Simulation summary

TS of the addition reaction WO2Cl2(g) + HCHO(g) → W(HCOO)(OH)Cl2(g), singlet pathway, elementary step 1 of 2
functional: ωB97X-D3(BJ)
order of the additional oxygen-carbon bond between the two reacting species from Mayer analysis: 0.32
sum of Hirshfeld charges on the atoms of the first reactant: -0.11 e